Simulation summary

PBEsol+D3(BJ) gives GaAl3Cu4Se2Te6 in P1 (remark: doubtful: it includes the strain energy of another functional's geometry) a heat of formation of -0.2 eV/atom.
PET-OMat-S (machine-learned potential) predicts that a Pd-on-Au substitution (Pd_Au) in AuV5 in Cmmm (1 out of 4) has a substitutional energy of -0.3 eV.
PET-OMat-S (machine-learned potential) predicts that Al2Cu3Ag2 in P3m1 has a single-crystal elastic constant C44 of 37.51 GPa and a ν_VRH of 0.345.
PET-MAD-S 1.6 (machine-learned potential) predicts that a Hf-on-Ti substitution (Hf_Ti) in NbTi2Mg in P4/mmm (1 out of 16) (remark: doubtful: it relaxed to a cell whose proportions differ from the given one's by over 8%) has a substitutional energy of 0.1 eV.
HSE06 gives a Mo-on-Hf substitution (Mo_Hf) (site 2 of 3) in Ti3Hf3C2N4 in P3m1 (1 out of 12) a substitutional energy of 2.5 eV.
r2SCAN gives Ni12Co5FeMn2 in Pm an average volume per atom of 11 Å^3/atom.
r2SCAN gives a (001)-cut slab of Pt2Fe3 (t_film ≈ 9 Å, surface ∥ parent {100}_cubic) a net magnetic moment μ of 2.0 μB per atom.
HSE06 gives Ni4W3NbGe4 in Pm a heat of formation of -0.2 eV/atom.
r2SCAN gives a vanadium-on-W substitution in CoRhW2 in I4/mmm (1 out of 16) an a-axis length of 3.789 Å, a c lattice constant of 7.640 Å, an average of the 12 shortest interatomic distances from the doping site of 2.670 Å and a relative variation of the volume per atom of -0.582 %.
r2SCAN+SOC predicts that W5V4Nb (110) in P4/mmm (film thickness 8.7 Å) has a computed band gap Eg of 0.0 eV.
PET-OMat-S (machine-learned potential) gives Ta6FeIr in Pm-3 a heat of formation of -0.3 eV/atom.
r2SCAN+D3(BJ) predicts that N substituting for Se (site 1 of 6) in MgCd2Se3 in P1 (1 in 12) (remark: doubtful: it includes the strain energy of another functional's geometry) has a substitutional energy of 3.7 eV.
HSE06 predicts that TiTaMoRh in F-43m has a density of electronic states g(E) within roughly 0.4 eV on either side of the Fermi level of 0.346 states/eV per atom.
PBEsol+DMFT predicts that Zn2Rh2Sr (100) in I4/mmm (film thickness 4.3 Å) has a maximum PM-phase persistent d-shell moment of 0.088 μ_B, a largest instantaneous d-electron local moment of 1.023 μ_B and a quasiparticle mass enhancement of 1.175.
N12 gives WMo2Ge4Si2 in Fmm2 a computed band gap Eg of 0.0 eV.
PBEsol predicts that a neutral In interstitial in In2AlAsSb2 in I-4m2 (30-atom cell) has a computed HOMO-LUMO gap of 0.000 eV.
MACE-MPA-0 (machine-learned potential) predicts that PbSn3Li2Cl10 in P1 has a heat of formation of -1.3 eV/atom.
PBEsol gives BiMg2N (11-20) in R-3m (film thickness 8.2 Å) a density of electronic states g(E) within roughly 0.2 eV on either side of the Fermi level of 0.430 states/eV per atom.
BEEF-vdW gives a neutral Hf vacancy (V_Hf) (site 2 of 3) in Zr3Hf3CN5 in Pmm2 (supercell of 24 atoms) a density of electronic states g(E) within roughly 0.4 eV on either side of the Fermi level of 0.257 states/eV per atom.
r2SCAN+D3(BJ) predicts that a neutral O vacancy (V_O) (site 4 of 4) in TaLa2KO6 in C2/m (40-atom simulation cell, with respect to the elemental phases) (remark: doubtful: it includes the strain energy of another functional's geometry) has a formation energy E_f of 6.5 eV.
MACE-MPA-0 (machine-learned potential) gives Gd2Co7-type Ni7Y2 a heat of formation of -0.4 eV/atom.
HSE03 gives Ni3Rh4Ge (100) in I4/mmm (film thickness 7.6 Å) a computed band gap Eg of 0.0 eV.
PBEsol predicts that Ga3VNb4 (101) in I4/mcm (film thickness 8.9 Å) has a workfunction of 4.1 eV.
HSE06 predicts that the (100) surface of Cs2AuH5 in I4mm (15.5 Å film) has a computed min. direct gap of 2.300 eV.
HSE06 gives a (001)-cut slab of Co7Nb2 (slab thickness of about 12 Å) a density of electronic states g(E) within roughly 0.2 eV on either side of the Fermi level of 0.368 states/eV per atom, a spin polarization near EF of 3.52 % and a largest on-site spin moment of 1.950 μ_B.
r2SCAN predicts that a Dy-on-Lu substitution (Dy_Lu) in scheelite-type VLuO4 (dopant: Dy, 25%) has a cell spin magnetic moment of 5 μ_B and a largest on-site spin moment of 4.859 μ_B.
PBEsol predicts that V4C3 (11-20) in R-3m (film thickness 4.3 Å) has a γ_surf of 3.6 J m⁻².
SevenNet-l3i5 (machine-learned potential) gives ordered Ta2.5Nb1.5Si3 in Amm2 a Voigt–Reuss–Hill shear modulus of 43.54 GPa, an E_Hill of 121.0 GPa, a maximum zone-centre phonon frequency ω_max of the modelled cell of 378.7 cm⁻¹, a mixing enthalpy with respect to I4/mmm Nb4Si3 and I4/mmm Ta4Si3 of -5.377 meV atom⁻¹, a ν_VRH of 0.390 and a polycrystalline longitudinal elastic wave velocity vl of 4.912 km s⁻¹.
r2SCAN+SOC gives PdZrSb (001) in Pnma (film thickness 7.9 Å) a density of electronic states g(E) within roughly 0.2 eV on either side of the Fermi level of 0.688 states/eV per atom.
HISS predicts that RaF2 (111) in Fm-3m (film thickness 11.0 Å) has a computed min. direct gap of 8.371 eV.
LDA predicts that an Ag-on-Ni substitution (Ag_Ni) (site 2 of 2) in SnZnNi6 in P-6m2 (1 out of 18) has a density of electronic states g(E) within roughly 0.4 eV on either side of the Fermi level of 1.200 states/eV per atom and a largest on-site spin moment of 0.100 μ_B.
r2SCAN gives the (101) surface of Ti4MoIr5 in P4/mmm (8.5 Å film) a γ_surf of 2.7 J m⁻².